According to GGA-PBEsol, hafnium atoms randomly occupying molybdenum lattice sites in molybdenum (Im-3m) (concentration of 12.0 per 100 host sites) has a crystal density of 11.2 g/cm^3 and a ΔV/V0 vs. the defect-free crystal with equal site count (uncertainty ≥ 0.5 percentage points) of 3.2 %.
At the HSE level, the hydrogen-sodium pair (H_i–Na_Mg) in magnesia (charge -1, spin 1/2, about C3v symmetry, nucleus: Mg with 6 O at 1.98 to 2.12 Å, 3.53 Å from the atom with the most spin, mean of 3 alike) (remark: this charge is never the stable one; the isotropic part lacks core polarization) shows an isotropic part of the ²⁵Mg hyperfine tensor of -0.93 MHz and an axial component b of the ²⁵Mg hyperfine tensor (A∥ = A_iso + 2b) of -0.18 MHz.
At the ωB97M-V/C-PCM//B3LYP-D4 level, aqueous-phase rupture of the Si–O linkage by the HF2⁻ ion in aluminum silicate modeled as the cluster SiF3-OAl(OH)2(H2O) (3 additional explicit H₂O, etchant at 1 mol L⁻¹, associative reaction path) (remark: this method missed its lab check; includes the metal's uptake of water; the metal may hold too few waters; forms with a further bridge, which can be much lower, were left out) shows a ΔG_TS4 relative to the sum of the isolated reactants (Si-O scission, T = 25 °C) of -15.1 kJ/mol and a ΔGPC relative to isolated reactants (T = 25 °C) of -27.0 kJ/mol.
At the rev-vdW-DF2 level, an ordered monolayer of the amine C10H6F17N (R-NH2 → RNH2*, R = 1H,1H,2H,2H-perfluorodecyl) on (0001) face of bare titanium (areal density 2.69 nm⁻², 1-molecule supercell) (remark: this kind of calculation missed its lab check; r2SCAN+rVV10's magnetism here may be an artefact; such changes were mostly too negative; without spin, though the layer may be magnetic) shows a work function shift ΔΦ on coating of -1.10 eV.
According to DD-PBE0 on HSE06 geometries, the hydrogen-nitrogen pair (H_i–N_O) in C-type yttria (charge +1, spin 1/2, about C1 symmetry, nucleus: O with 4 Y at 2.30 to 2.34 Å, 2.72 Å from the atom with the most spin) (remark: this charge is never the stable one) has a ¹⁷O isotropic hyperfine coupling constant of -20.3 MHz, an anisotropic ¹⁷O hyperfine coupling constant b (A∥ = a + 2b) of -18.7 MHz, an electric quadrupole interaction constant eQV_zz/h of O-17 of -1.98 MHz and a spin-up minus spin-down electron count in the atom's Voronoi cell of 0.111 electrons.
According to ωB97M-V//r2SCAN+rVV10, the etch step (*O)Si(CH3)3 + HF(g) + HF(g) → (*O)SiF(CH3)2 + CH4(g) + HF(g) (HF replacing CH3, with a second HF as the proton's relay) on trimethylsilylated α-cristobalite SiO2(101) with 2.4 OSiMe3 and 2.4 OH per nm² (1.63 nm² slab cell) (remark: not checked against measurements) has an E_ads of both molecules together before reaction (negative if bound) of -1.31 eV, an E_rxn, isolated reactants to isolated products of -1.70 eV, a best-site net reaction energy including product desorption, relative to the separated reactants of -1.92 eV and an energy of the adsorbed product state with respect to the separated reactants of -2.17 eV.
According to r2SCAN+rVV10 on r2SCAN geometries, the recoil ejection of MoO from the surface of MoS2 monolayer with S partially exchanged for O (0.7 × 10¹⁴ cm⁻²) (MoO with its shared ligands kicked outward normal to the surface, its Mo bonded to 5 surface S atoms and its O atoms making 2 bonds to surface Mo, Mo 1.63 Å under the uppermost atom, 1.40 nm², 0 K) (remark: not checked against measurements) has an unrelaxed removal energy of neutral MoO (all atoms fixed) of 15.71 eV.
According to r²SCAN, cleavage fracture on a (111) plane decorated with Cu_Co substitutional defects in cobalt disilicide (Fm-3m) (fluorite-type structure, 2.05 Cu per nm² (1 per 4 primitive surface cells), charge-neutral cell, cleaved between atomic planes 1.53 Å apart, Si-terminated on both sides) has a decohesion energy for complete rigid separation of 3.331 J m-2.
At the PBE0-D3(BJ)/SMD//B3LYP-D4 level, Si–O bond cleavage in Si(OSiH3)F2-OSiH3 (a cluster model of SiO2) by HF2⁻ in aqueous solution (2 additional explicit H₂O, etchant at 1 mol L⁻¹, associative reaction path) (remark: this method missed its lab check) shows a free energy of activation ΔG_act (25 °C, max. rise from reactants or any prior minimum) of 40.1 kJ/mol and a log10 of the pseudo-first-order Eyring rate constant per bond in s⁻¹ at 25 °C and 1 mol/L etchant of 5.8.
According to DD-PBE0 on HSE06 geometries, vanadium substituting for silicon complexed with gallium substituting for silicon in 4H-silicon carbide (P63mc) (4H polytype, charge -1, spin 1/2, on the hexagonal site of Si and the quasi-cubic site of Si, about Cs symmetry, nucleus: V with 4 C at 1.92 to 1.98 Å, part of the defect and with the most spin) (remark: transition-metal guests' couplings missed their lab check; the orbital term is left out, and may be large) has an isotropic ⁵¹V hyperfine coupling constant of -62.4 MHz and a dipolar ⁵¹V hyperfine coupling T (A∥ = a_iso + 2T) of -90.6 MHz.
At the r2SCAN+rVV10 level, an N atom (bonded to 2 C and Ti, and to Ga of the surface; one of 2 alike) of intact adsorbed Ti(NMe2)4 on bare GaN(10-10) (coverage 1.01 per nm²) (remark: partly dissociated, with a bond stretched by over 18%) shows a length of the N–C bond of 1.47 Å, a length of the N–Ti bond of 2.31 Å, a N–Ga bond length to the surface of 1.96 Å and a vertical offset Δz from the highest non-H atom of the pre-adsorption surface of 1.9 Å.
According to r2SCAN+rVV10, the reaction 1/2 Br2(g) → Br(surface) on rhodium (100) surface, bare before adsorption, with 0.9 × 10¹⁴ Br atoms/cm² adsorbed (1.15 nm² slab cell) (remark: this method missed its lab check; its electronic state is in doubt) has a mean ΔE_rxn from zero up to this coverage of -2.81 eV.
At the r2SCAN+rVV10 level, the reaction Hf(OH)2* + F* + H2O(g) → Hf(OH)3* + HF(g) at a top Hf atom (originally bonded to 6 F; already out on the surface, 6.3 Å from its lattice site) on fluorinated monoclinic HfO2(-111), with 18.3 F per nm² (in a rebuilt form of the surface, 1.31 nm² cell) (remark: not checked against measurements; includes a rearrangement of the surface; the surface has many rebuilt forms, and lower ones may exist; the surface is metastable, as it has a lower form) shows a reaction energy of the ligand's uptake of 0.00 eV.
At the optB86b-vdW level, a bilayer of GaSe-type Ga2SeTe (Se-Ga-Ga-Te from the bottom) on GaSe-type Ga2SeTe (Te-Ga-Ga-Se from the bottom) sliding from AbbA BccB to AbbA CaaC stacking (sites lettered from the bottom, anions in capitals) (remark: not checked against measurements; sensitive to the choice of valence shells) shows a line energy of a shear domain wall in the Frenkel-Kontorova model of 0.718 eV/nm, a γDW (tensile, Frenkel-Kontorova) of 1.149 eV/nm and a tensile domain wall thickness in the FK model of 6.10 nm.
At the r2SCAN + Landauer transport level, Co at the grain boundary of a Σ7 (321)[-111] symmetric tilt bicrystal of fcc Ir (dopant on Ir site, 3.62 dopant atoms/nm²) (remark: this method missed its lab check on pure metals' clean boundaries; what a magnetic solute adds depends strongly on the functional; may not be converged) shows a change in specific resistance relative to the clean grain boundary of 0.124 fΩ m², an area-specific resistance of 0.879 fΩ m², an average reflection probability R of 63.8 % and a G/A (Landauer) of 0.7255 ×10¹⁵ S/m².
At the r²SCAN level, one F atom replacing one O atom in a-InGaZnO4 cooled at a rate of 270 K ps⁻¹ (+1 charge state, F as fluoride coordinated to Zn (2.00 Å) and In (2.03 Å)) (remark: a learned potential made the glass) shows a highest harmonic vibrational frequency of the defect atoms (host fixed) of 507 1/cm and a QTAIM charge of that F atom of -0.78 e.
According to binary-encounter-Bethe (BEB) theory on G0W0 levels//ωB97X-D3(BJ), gaseous B(CF3)3 (name: tris(trifluoromethyl)borane) (remark: not checked against measurements) has an electron impact energy at maximum σ_ion of 118 eV.
At the HSE06 on r2SCAN geometries level, a Zn atom (bonded to 4 O; 2.75 Å from the defect) at an O vacancy (charge +2; the missing O was bonded to 2 In and 2 Zn; nearest metals In at 2.1 Å, Zn at 2.4 Å, In at 2.5 Å, Zn at 2.7 Å and Zn at 2.9 Å) in amorphous indium gallium zinc oxide with an atomic ratio of In:Ga:Zn = 5:1:3 (remark: such values missed their lab check; a learned potential made the glass; includes a lasting rearrangement of the glass) shows a ⁶⁷Zn C_Q of 29.6 MHz.
At the r2SCAN+rVV10 level, the reaction Ge-Se + H2 → Ge-H + H-Se of one molecule with one Ge-Se bond in glassy GeSe2 (at the saddle point for breaking one 2.56 Å bond between the attacked Ge (bonded to 2 Se) and the leaving Se (bonded to 2 Ge, bond angle 111°), selected for its low transition state) (remark: a learned potential made the glass; other bonds change too; the highest of 2 saddles; a higher saddle may lie on the way) shows a QTAIM charge of the attacked Ge center of 0.75 e, an AIM charge on the departing selenium atom of -0.57 e, an atoms-in-molecules (AIM) net charge of the molecule's attacking hydrogen of -0.06 e and a Bader charge of the transferred hydrogen of 0.02 e.
At the LAK on r2SCAN geometries level, an O atom (bonded to 2 In and 2 Zn; 3.14 Å from the defect) at an O vacancy holding one H (charge -1; as H on metal; the missing O was bonded to 1 In and 3 Zn; nearest metals Zn at 1.9 Å, Zn at 2.1 Å, In at 2.3 Å, Zn at 2.4 Å and Zn at 2.8 Å) in amorphous In-Zn oxide (In:Zn = 1:2) (remark: such values missed their lab check; a learned potential made the glass; it may ionize in a larger cell; metals trap two of the electrons, and in HSE06 such forms are almost never as stable as charge +1) shows a ¹⁷O quadrupolar coupling constant C_Q of 2.21 MHz.
At the r2SCAN+rVV10 level, a free-standing α-Al2O3(0001) slab (corundum, R-3c) with 7 cation layers (indexed on a 4.8 × 4.8 × 13.0 Å cell, 2×2 supercell, clean, 1 Sc substituting for Al per 78 Å² cell in the outermost cation layer) (remark: not checked against measurements) shows a mean effective co-ordination number of scandium of 3.0, a mean distance from Sc to its bonded neighbours of 1.883 Å, an average atoms-in-molecules (AIM) charge on scandium of 2.00 e and a mean Δ(bond vector) far from dopants of 0.00 Å.
At the PBEsol (partly with r2SCAN force constants) + T-matrix and Boltzmann transport level, bismuth substituting for silicon in beta-silicon nitride (q = -1, Bi relaxed off-site to a vacancy–interstitial-like geometry, no electron–phonon scattering, isotropic average) (remark: the same calculation in r2SCAN missed its lab check on dopants that give free carriers; the defect's scattering is probably a little low; this method makes the pure crystal's conductivity far too high) shows a lattice thermal conductivity (LTC) with 1 × 10^17 defects/cm^3 at T = 300 K of 161 W m⁻¹ K⁻¹, a κph (T = 300 K, n_def = 1 × 10¹⁸ cm⁻³) of 152 W m⁻¹ K⁻¹, a phonon contribution to the thermal conductivity at 300 K with 1 × 10¹⁹ defects per cm³ of 113 W m⁻¹ K⁻¹ and a κph (T = 300 K, N_def = 1 × 10²⁰ cm⁻³) of 43.6 W m⁻¹ K⁻¹.
According to CCSD(T)//ωB97X-D3(BJ), the gas-phase abstraction pathway from Al(CH3)2Cl + NH2 to Al(CH2)(CH3)Cl + NH3 (remark: the same calculation in ωB97M-V missed its lab check on activation energies) has an activation enthalpy at 298 K relative to the separated reactants on the doublet surface of -33.0 kJ/mol.
According to HSE06 on r2SCAN geometries, Se replacing N at an edge-type threading dislocation with an a-type Burgers vector in aluminum nitride (P63mc) (Burgers vector 1/3⟨11-20⟩, line along [0001], glide plane (1-100), core structure: 4 ring, one defect per 10.0 Å of line) (remark: the same calculation in r2SCAN missed its lab check in Si; the clean core has a lower form, which was corrected for; the core shifts or is rebuilt, so it depends on the defects' spacing) has a binding energy to the dislocation (positive = attractive) at a Fermi level 0.5 eV above the VBM of 3.38 eV and a binding energy to the dislocation (positive = attractive) at a Fermi level 3.72 eV above the VBM of 3.79 eV.